Computed values

Ba2MgCd3Sb4 [C222] by SCAN -> electronic density of states near the Fermi level (within about 0.4 eV) 0.065 states/eV per atom
beta-hafnium molybdate [C2/c, #15] by PBEsol (remark: without LO-TO splitting) -> maximum zone-center phonon frequency (no LO-TO splitting) 1004 cm^-1
wolframite-type gallium orthotantalate by HSE06 -> lowest optical phonon frequency at Γ (imaginary shown as negative) 117.2 cm^-1
Ir$_{3}$In [Pm$\bar{3}$m, #221], lattice parameters set to Pt$_{3}$In values by HSE06 -> electronic density of states near the Fermi level (within about 0.2 eV) 0.683 states/eV per atom
LaAlGa2O6 [R-3] by r2SCAN -> lowest optical phonon frequency at Γ (imaginary shown as negative) 97.82 cm^-1, mean electronic dielectric constant ε$_{∞}$ 3.516, directionally averaged long-wavelength refractive index 1.875, optical anisotropy Δn (n$_{e}$ − n$_{o}$) 0.054
TiFe$_{2}$Co$_{2}$Au [Imm2, #44] by TM (remark: doubtful) -> electronic density of states near the Fermi level (within about 0.4 eV) 0.811 states/eV per atom, spin polarisation near the Fermi level -45.06 %, highest spin magnetic moment among all atomic sites 2.394 μB
InAlSb$_{2}$ [P3m1, #156], (11$\bar{2}$0)-plane biaxial strain: +1.5% by r2SCAN -> strain energy E$_{s}$ 4.519 meV/atom, average in-plane stress (tensile positive) 1.480 GPa
ditantalum boride (Ta$_{2}$B) [R3m, #160] by SCAN -> computed band gap 0.00 eV [experimental value: Ta2B (C16 (Al2Cu type), I4/mcm): band gap 0 eV (a metal, no gap)]
Y2ZrO3 [I4/mmm], on the lattice of Y2ZrN3 by MACE-MPA-0 (machine-learned potential) (remark: without LO-TO splitting) -> maximum zone-center phonon frequency (no LO-TO splitting) 335 cm^-1
SbSO [I4/mmm, #139], +2% strain along the [110] axis, no transverse cell relaxation by PET-MAD-S 1.6 (machine-learned potential) -> strain energy E$_{s}$ 3.889 meV/atom, uniaxial stress (tension positive) 3.572 GPa
AgIn4AlSe8 [P-42m] by PBEsol+U -> conduction-band effective mass 0.11 m_e
Cu$_{4}$ZnAl [C2/m, #12], (100)-plane biaxial strain: -0.75% by BEEF-vdW -> electronic density of states near the Fermi level (within about 0.2 eV) 0.276 states/eV per atom, strain energy E$_{s}$ 0.933 meV/atom, average in-plane stress (tensile positive) -1.381 GPa